* L10 TiRh, +1.2% (001) biaxial strain: DFT-PBE density of states N(E) averaged over approximately EF ± 0.2 eV 1.273 states/eV per atom, ⟨vF⟩ 3.469 10⁵ m/s, average in-plane normal stress (+ tensile, − compressive) 1.602 GPa
* rhombohedral CdCuGe2O6 in R3: DFT (LDA) density of states N(E) averaged over approximately EF ± 0.2 eV 0.359 states/eV per atom, spin polarization P close to the Fermi level -97.01 %, max. atomic spin moment ms 0.585 μ_B
* tetragonal MnPdCo2 in P4mm: DFT (LDA) density of states N(E) averaged over approximately EF ± 0.2 eV 1.360 states/eV per atom, spin polarization P close to the Fermi level -28.42 %, max. atomic spin moment ms 3.375 μ_B
* Au2BiSn in P-6m2: DFT-PBE density of states N(E) averaged over approximately EF ± 0.2 eV 0.454 states/eV per atom
* tetragonal niobium dioxide (NbO2) in P42/mnm, using the VO2 cell parameters: revPBE density of states N(E) averaged over approximately EF ± 0.2 eV 0.508 states/eV per atom
* tetragonal TiMoIr3Co3 in P-4m2: DFT-PBE density of states N(E) averaged over approximately EF ± 0.2 eV 0.701 states/eV per atom
* orthorhombic zirconium diantimonide (ZrSb2) in Fddd, -0.75% (100) biaxial strain: DFT (r2SCAN) density of states N(E) averaged over approximately EF ± 0.2 eV 0.602 states/eV per atom
* tetragonal NbRu2Al in P4/mmm, under +2.25% shear between [110] and [001]: revPBE density of states N(E) averaged over approximately EF ± 0.2 eV 0.320 states/eV per atom, ⟨vF⟩ 4.082 10⁵ m/s, strain energy per atom 2.345 meV per atom, τ 2.217 GPa